Simulation summary

Task: estimate the r²SCAN+rVV10 result for TaNb2Ru in F-43m.
Answer: density of states N(E) averaged over approximately E_F ± 0.2 eV 0.579 states/eV per atom, mean Fermi speed 5.156 10⁵ m/s, ħω_p (directional average) 5.864 eV and orientation-averaged ρλ product 9.592 10⁻¹⁶ Ω m²

Q: What does DFT-r2SCAN give for Ga₂Na₂O₂SSe in Pm, monoclinic ((001) in-plane biaxial strain of +1%)?
A: The ε_s is 6.9.

Q: What does rSCAN give for GaAuHf in F4̄3m, cubic?
A: The computed direct gap E_g,dir is 1.132 eV.

Task: estimate the RS-DDH result for ZnHg₂MgTe₄ in P3m1, trigonal.
Answer: computed direct gap E_g,dir 0.750 eV